DFT results

| Formula | Space group | System | Method | Result | experimental value |
|---|---|---|---|---|---|
| LaB₆ | Pm-3m, #221 | - | PET-OMat-S (machine-learned potential) | formation enthalpy -0.6 eV atom⁻¹ | formation enthalpy = -400.4 kJ/mol (298 K, solution calorimetry in Pt) |
| BaIrPb | P4/nmm | at 6 GPa | r2SCAN | density of states N(E) averaged over approximately EF ± 0.2 eV 0.683 states/eV per atom | - |
| CuZnGaSe3 | Cm | Cm order with 57% unlike pairs | B3LYP | calculated E_gap 0.7 eV | - |
| CaNiCl₄ | I4/mcm, #140 | - | MACE-MPA-0 (machine-learned potential) | lowest optical-branch frequency at the BZ center (negative for an imaginary mode) 49.35 cm-1 | - |